Sr5Ca3Si4 in Pm, germanium-for-silicon substitution (site 4 of 4), site fraction 1/8 | HSE12+SOC | calculated widest DOS gap near the Fermi level E_F 1.001 eV | calculated occupied-unoccupied gap 1.001 eV
V7Al in R-3m | LDA | near-Fermi-level density of states (DOS, window half-width ≈ 0.4 eV) 1.347 states/eV per atom
RbCaCl3 in R3c, (11-20) surface, 7.5 Å film | BEEF-vdW (remark: doubtful: it includes the strain energy of another functional's geometry) | E_surf 0.29 J/m2
chalcopyrite silver aluminum selenide in I-42d, palladium-for-silver substitution, site fraction 1/10 | HSE06 | lattice parameter a 6.019 Å | lattice parameter c 10.88 Å | mean dopant–neighbour distance over the 4 closest atoms 2.580 Å | change in average atomic volume -0.673 %
TiNb3C2N2(100) in I4/mmm, 4.4 Å slab | optB88-vdW (remark: doubtful: it includes the strain energy of another functional's geometry) | E_surf 1.75 J/m2
PbZnS2 in P3m1, neutral Pb vacancy (4-fold site), 32-atom cell, from the pure elements | rVV10 | formation energy 2.20 eV
Sc2Pd2Sn in P4/mbm | PET-OMAD-S (machine-learned potential) (remark: without LO-TO splitting) | highest phonon wavenumber at q = 0 (without LO–TO splitting) 242 cm^-1
TaMn2Ge(110) in Fm-3m, 6.2 Å slab | HSE06 | near-Fermi-level density of states (DOS, window half-width ≈ 0.2 eV) 0.339 states/eV per atom | spin polarisation of the electronic states near the Fermi level -2.09 % | maximum site-projected spin moment 4.022 Bohr magnetons
Zr2Ge(101) in I4/mcm, 10.4 Å slab | r2SCAN | near-Fermi-level density of states (DOS, window half-width ≈ 0.2 eV) 0.698 states/eV per atom
K2TeIBr3 in Fmm2 | PBEsol | electron band mass 0.49 m_e
MgV2O2F8, sheet | r2SCAN | lattice parameter a 6.420 Å | unit-cell edge length b 8.498 Å | thickness excluding van der Waals radii 6.041 Å
TaNbCo3Cu in Amm2, molybdenum-for-tantalum substitution, site fraction 1/6 | PBEsol | substitution energy E_sub 0.51 eV
SrPb4Se5(010) in Immm, 12.2 Å slab | r2SCAN | electron affinity (EA) 3.03 eV
cubic BaFeO3, selenium-for-oxygen substitution, 16.7% Se-doped | BEEF-vdW | near-Fermi-level density of states (DOS, window half-width ≈ 0.4 eV) 0.276 states/eV per atom | spin polarisation of the electronic states near the Fermi level -6.60 % | total magnetic moment per cell 7.989 Bohr magnetons | maximum site-projected spin moment 3.109 Bohr magnetons
Rh2NiSn in Fm-3m, Co substituting for Rh, 1 in 16 | r2SCAN (remark: doubtful: the cells may be in different spin or electronic states, so their differences needn't come from the stated change) | near-Fermi-level density of states (DOS, window half-width ≈ 0.4 eV) 0.723 states/eV per atom | total magnetic moment per cell 10.61 Bohr magnetons | maximum site-projected spin moment 1.633 Bohr magnetons
CaMnC2O6 in R-3, Ag substituting for Ca, 1 in 4 | WC | total magnetic moment per cell 19 Bohr magnetons | maximum site-projected spin moment 4.495 Bohr magnetons